NiAg2Cu5 (space group Pmmm), Pt incorporated on the Cu sublattice (Pt_{Cu}) (next to 2 Ag and 10 Cu), 1 in 20
functional: DFT (LDA)
density of states N(E) averaged over approximately E_F ± 0.4 eV: 0.444 states/eV per atom

K2CdN12 (space group C2/m), neutral K vacancy (V_{K}), 45-atom cell
functional: DFT-r2SCAN
remark: doubtful
total spin moment per cell: 0.998 μ_B

Ir2Cu3Al3 (space group P3m1), (11-20) surface, 10.4 Å film
functional: HISS
remark: doubtful: it includes the strain energy of another functional's geometry
γ_surf: 1.71 J/m^2

ZnMoO4 (space group P2/c), Ta incorporated on the Mo sublattice (Ta_{Mo}), 1 in 4
functional: TASK
calculated largest gap near E_F: 2.737 eV
calculated E_LUMO − E_HOMO: 0.000 eV
measured: undoped ZnMoO4 (wolframite, P2/c): band gap 3.22 eV

AgCu2 (space group P-3m1), Cd incorporated on the Ag sublattice (Cd_{Ag}), 1 in 9
functional: DFT-r2SCAN
a: 2.732 angstrom
lattice parameter c: 6.365 angstrom
average distance from the dopant site to its 12 nearest neighbors: 2.739 angstrom
change in average atomic volume: 0.719 %

BaZnTiSe4 (space group P4/nbm), (100) surface, 12.2 Å film
functional: DFT-HSE06
calculated E_gap: 2.63 eV

NbMoSe4 (space group C2/m)
functional: r²SCAN+D3(BJ)
crystal density: 6.596 g/cm³
mean nearest-neighbour (NN) spacing: 2.545 angstrom
a: 26.24 angstrom
b: 3.388 angstrom
lattice parameter c: 5.863 angstrom
lattice parameter β (conventional cell): 102.8 deg

Y6Zn5Sn (space group C2/m)
functional: DFT-r2SCAN
density of states N(E) averaged over approximately E_F ± 0.4 eV: 0.658 states/eV per atom